First-principles data

Crystal	Symmetry	System	Theory	Remark	E_vac − EF [eV]
CaYIr	-	(110) film, about 7 Å thick, with Mg for the outermost Ca	SCAN+rVV10	-	3.52
Hf1 Ni1 Sc1	-	film, in (001) orientation,, around 8 Å in thickness, indices relative to the ordered structure's axes, outermost Sc exchanged for Ti	hybrid DFT (HSE06)	doubtful	3.41
B1 N1 Ti2	Cmcm, no. 63	(001) slab, 9.0 Å thick layer	DFT (r2SCAN)	-	3.37
Au1 Cu2 Mg3 Y3	P-62m, no. 189	(10-10) slab, 12.8 Å thick layer	r2SCAN+SOC	-	3.11
Ba2 Mn1 O4	I4/mmm, no. 139	(100) slab, 9.8 Å thick layer	hybrid DFT (HSE06)	not the ground state	3.74
Sc1 V2	I4/mmm, no. 139	(101) slab, 9.0 Å thick layer	DFT (LDA)	-	3.76
Pd2PtGe2	Cmc21	(100) surface, 7.6 Å film	HSEsol	-	4.87
Ge2 Ir1 Ti2	P4/mnc, no. 128	(100) slab, 9.6 Å thick layer	HSE03	-	3.97
Cu1 Rh3 Sc4	P4/mmm, no. 123	(110) slab, 11.2 Å thick layer	DFT (r2SCAN)	-	3.90
Cl1 O1 Ti1	Pmmn, no. 59	2D form, layer count 1	DFT (LDA)	-	5.47
Hf5In	P-62m	(10-10) surface, 9.4 Å film	DFT (r2SCAN)	-	3.21
Au1 In1 Zr1	P6_3mc, no. 186	(11-20) slab, 4.6 Å thick layer	DFT (LDA)	-	4.58